- zinc-blende InP (F-43m): rVV10 lattice constant a 5.979 Å [measured: a = 5.869 Å (zincblende, table headed low temperature)]